Calculations on Sc3Zr (space group P-6m2, no. 187) with HSE06 yield a DOS within ~0.4 eV of E_F of 1.260 states/eV per atom.